Computed values

crystal	space group	system	theory	remark	result
CaTiTeO₆	P312, No. 149	-	r²SCANh	-	calculated band gap 4.1 eV
Al₂SnTe	I-42d, No. 122	-	an optimally tuned hybrid with spin-orbit coupling	-	calculated band gap 1.5 eV
Zr₃Cu₄Si₂(30-31) surface	P-62m, No. 189	-	r2SCAN	-	surface energy 2.1 J/m2
La3Cu2In3	C2/m	-	r²SCAN+rVV10	-	density 7.25 g/cm³; energy above competing phases 42 meV/atom; cohesive energy 4.08 eV/atom; states at Fermi level 0.82 per eV per atom
Fe₇Si₄O₁₆(001) surface	P2₁/c, No. 14	on: cation	r²SCAN+U	-	adsorption energy of CO on a metal or metalloid ion -0.98 eV; adsorption energy of H2O on a metal or metalloid ion -1.28 eV; adsorption energy of CO on a metal or metalloid ion less that of H2O 0.30 eV
Sc₂Mn₃Ir(021) surface	C2/m, No. 12	-	r2SCAN	-	work function 3.9 eV
Ti₄Ni₂P₃	Amm2, No. 38	oxygen at an interstitial site (Oᵢ)	r2SCAN	-	binding energy of one added O atom 2.18 eV; volume that one added O atom takes up 8.8 Å³; change of the cell's net moment with one O atom added 0.00 μB
NaAg₅(20-21) surface	P6/mmm, No. 191	-	r2SCAN	-	surface energy 0.8 J/m2
Ag2CuGeSe4	I-42m	-	r²SCAN+rVV10	-	density 5.90 g/cm³; energy above competing phases 42 meV/atom; cohesive energy 3.36 eV/atom; states at Fermi level 0.57 per eV per atom
Mg2CdSeS2	Cmc21	interstitial Cu	the study of a defect (r²SCAN+rVV10, against HSE06's band edges, with one trapped carrier's self-interaction removed)	-	defect's formation energy in mid-gap, under the growth that favours it 0.95 eV; interstitial's formation energy in mid-gap, from its element 0.95 eV
NaCl-type cadmium sulfide	-	gallium at an interstitial site (Gaᵢ)	r2SCAN	may include the filling of a band, with the framework broken	binding energy of one added Ga atom -1.64 eV
ZnBe₂Te₃(010) surface	Cc, No. 9	-	r²SCAN+rVV10	-	surface energy 0.5 J/m2